First-principles data

tetragonal WPt2Au intermetallic (P4/mmm) by r²SCAN => volume-normalised absorption cross-section of a small spherical particle in water over 400–700 nm 11 μm²/μm³, volume-normalised absorption cross-section of a small spherical particle in water over 700–1350 nm 4.0 μm²/μm³
orthorhombic SrRhPtAl5 intermetallic (Imm2) by r²SCAN => volume-normalised absorption cross-section of a small spherical particle in water over 400–700 nm 22 μm²/μm³, volume-normalised absorption cross-section of a small spherical particle in water over 700–1350 nm 4.9 μm²/μm³
LaGa2Bi (P4/mmm) by r2SCAN+rVV10 => volume-normalised absorption cross-section of a small spherical particle in water over 400–700 nm 14 μm²/μm³, volume-normalised absorption cross-section of a small spherical particle in water over 700–1350 nm 2.9 μm²/μm³
monoclinic Ca4Ni2Zn3 intermetallic (C2/m) by r²SCAN => volume-normalised absorption cross-section of a small spherical particle in water over 400–700 nm 28 μm²/μm³, volume-normalised absorption cross-section of a small spherical particle in water over 700–1350 nm 6.0 μm²/μm³
cubic MgNbNi2 intermetallic (Fm-3m) by r²SCAN => volume-normalised absorption cross-section of a small spherical particle in water over 400–700 nm 11 μm²/μm³, volume-normalised absorption cross-section of a small spherical particle in water over 700–1350 nm 6.2 μm²/μm³
Mg3Pd3Au2 (Pmmm) by r²SCAN => volume-normalised absorption cross-section of a small spherical particle in water over 400–700 nm 22 μm²/μm³, volume-normalised absorption cross-section of a small spherical particle in water over 700–1350 nm 3.9 μm²/μm³
rhombohedral Pt2AsTe (R3m) by r2SCAN+rVV10 => volume-normalised absorption cross-section of a small spherical particle in water over 400–700 nm 17 μm²/μm³, volume-normalised absorption cross-section of a small spherical particle in water over 700–1350 nm 3.6 μm²/μm³
orthorhombic magnesium platinum germanide Mg2Pt5Ge (Pbam) by r²SCAN => volume-normalised absorption cross-section of a small spherical particle in water over 400–700 nm 13 μm²/μm³, volume-normalised absorption cross-section of a small spherical particle in water over 700–1350 nm 2.4 μm²/μm³
Fe2VGa (P4/mmm) by r²SCAN => volume-normalised absorption cross-section of a small spherical particle in water over 400–700 nm 9.8 μm²/μm³, volume-normalised absorption cross-section of a small spherical particle in water over 700–1350 nm 3.0 μm²/μm³
Sc2ZnAs (Amm2) by r²SCAN => volume-normalised absorption cross-section of a small spherical particle in water over 400–700 nm 13 μm²/μm³, volume-normalised absorption cross-section of a small spherical particle in water over 700–1350 nm 10 μm²/μm³
tetragonal yttrium ruthenium copper silicide YRuCuSi2 (I-4m2) by r²SCAN => volume-normalised absorption cross-section of a small spherical particle in water over 400–700 nm 22 μm²/μm³, volume-normalised absorption cross-section of a small spherical particle in water over 700–1350 nm 5.9 μm²/μm³
Y8As3S4 (C2/m) by r²SCAN => volume-normalised absorption cross-section of a small spherical particle in water over 400–700 nm 25 μm²/μm³, volume-normalised absorption cross-section of a small spherical particle in water over 700–1350 nm 12 μm²/μm³
tetragonal lanthanum iron platinum nitride La2FePtN (P4/mmm) by r²SCAN => volume-normalised absorption cross-section of a small spherical particle in water over 400–700 nm 18 μm²/μm³, volume-normalised absorption cross-section of a small spherical particle in water over 700–1350 nm 8.3 μm²/μm³
orthorhombic lanthanum yttrium selenide La3YSe4 (Cmmm) by r2SCAN+rVV10 => volume-normalised absorption cross-section of a small spherical particle in water over 400–700 nm 40 μm²/μm³, volume-normalised absorption cross-section of a small spherical particle in water over 700–1350 nm 15 μm²/μm³
EuMn2Sb2 (P-3m1) by r2SCAN+rVV10 => volume-normalised absorption cross-section of a small spherical particle in water over 400–700 nm 9.4 μm²/μm³, volume-normalised absorption cross-section of a small spherical particle in water over 700–1350 nm 2.3 μm²/μm³
rhombohedral BaMg2Ag2Ga2 intermetallic (R-3m) by r²SCAN => volume-normalised absorption cross-section of a small spherical particle in water over 400–700 nm 21 μm²/μm³, volume-normalised absorption cross-section of a small spherical particle in water over 700–1350 nm 6.0 μm²/μm³
monoclinic SrPdAu11 intermetallic (C2/m) by r²SCAN => volume-normalised absorption cross-section of a small spherical particle in water over 400–700 nm 24 μm²/μm³, volume-normalised absorption cross-section of a small spherical particle in water over 700–1350 nm 4.5 μm²/μm³
monoclinic indium telluride In5Te (Cm) by r²SCAN => volume-normalised absorption cross-section of a small spherical particle in water over 400–700 nm 11 μm²/μm³, volume-normalised absorption cross-section of a small spherical particle in water over 700–1350 nm 2.8 μm²/μm³
orthorhombic SrMg4Au intermetallic (Pmma) by r²SCAN => volume-normalised absorption cross-section of a small spherical particle in water over 400–700 nm 18 μm²/μm³, volume-normalised absorption cross-section of a small spherical particle in water over 700–1350 nm 4.3 μm²/μm³
monoclinic Sc6AsP2Se3 (C2/m) by r²SCAN => volume-normalised absorption cross-section of a small spherical particle in water over 400–700 nm 12 μm²/μm³, volume-normalised absorption cross-section of a small spherical particle in water over 700–1350 nm 15 μm²/μm³
cubic scandium platinum nitride Sc3PtN (Pm-3m) by r²SCAN => volume-normalised absorption cross-section of a small spherical particle in water over 400–700 nm 14 μm²/μm³, volume-normalised absorption cross-section of a small spherical particle in water over 700–1350 nm 12 μm²/μm³
tetragonal Mg3Rh2 intermetallic (P4/mbm) by r²SCAN => volume-normalised absorption cross-section of a small spherical particle in water over 400–700 nm 20 μm²/μm³, volume-normalised absorption cross-section of a small spherical particle in water over 700–1350 nm 4.7 μm²/μm³
hexagonal Mg4NiCu intermetallic (P6_222) by r²SCAN => volume-normalised absorption cross-section of a small spherical particle in water over 400–700 nm 13 μm²/μm³, volume-normalised absorption cross-section of a small spherical particle in water over 700–1350 nm 3.4 μm²/μm³
orthorhombic CaAgGa2 intermetallic (Cmcm) by r²SCAN => volume-normalised absorption cross-section of a small spherical particle in water over 400–700 nm 16 μm²/μm³, volume-normalised absorption cross-section of a small spherical particle in water over 700–1350 nm 4.9 μm²/μm³
SrAgIn3 (I4mm) by r²SCAN => volume-normalised absorption cross-section of a small spherical particle in water over 400–700 nm 14 μm²/μm³, volume-normalised absorption cross-section of a small spherical particle in water over 700–1350 nm 5.8 μm²/μm³
orthorhombic Zr5In6 intermetallic (Immm) by r²SCAN => volume-normalised absorption cross-section of a small spherical particle in water over 400–700 nm 15 μm²/μm³, volume-normalised absorption cross-section of a small spherical particle in water over 700–1350 nm 4.7 μm²/μm³
Rh2FeSb (I4/mmm) by r²SCAN => volume-normalised absorption cross-section of a small spherical particle in water over 400–700 nm 12 μm²/μm³, volume-normalised absorption cross-section of a small spherical particle in water over 700–1350 nm 6.1 μm²/μm³
orthorhombic CaPtCu intermetallic (Imma) by r²SCAN => volume-normalised absorption cross-section of a small spherical particle in water over 400–700 nm 20 μm²/μm³, volume-normalised absorption cross-section of a small spherical particle in water over 700–1350 nm 4.7 μm²/μm³
monoclinic HfTa6Mo2 intermetallic (C2/m) by r²SCAN => volume-normalised absorption cross-section of a small spherical particle in water over 400–700 nm 13 μm²/μm³, volume-normalised absorption cross-section of a small spherical particle in water over 700–1350 nm 4.9 μm²/μm³
orthorhombic Mg4GaSn3 intermetallic (Pmm2) by r²SCAN => volume-normalised absorption cross-section of a small spherical particle in water over 400–700 nm 7.7 μm²/μm³, volume-normalised absorption cross-section of a small spherical particle in water over 700–1350 nm 5.2 μm²/μm³
monoclinic ZrPd8Zn2 intermetallic (C2/m) by r²SCAN => volume-normalised absorption cross-section of a small spherical particle in water over 400–700 nm 13 μm²/μm³, volume-normalised absorption cross-section of a small spherical particle in water over 700–1350 nm 4.4 μm²/μm³
Sc6Si2SeS3 (C2/m) by r²SCAN => volume-normalised absorption cross-section of a small spherical particle in water over 400–700 nm 20 μm²/μm³, volume-normalised absorption cross-section of a small spherical particle in water over 700–1350 nm 9.6 μm²/μm³